| formula | symmetry | system | method | formation energy E_f [eV] |
|---|---|---|---|---|
| ScAu4Zn3 | P4/mmm | neutral scandium vacancy (V_Sc), 32-atom supercell, referenced to the pure elements | GGA-PBEsol | 2.64 |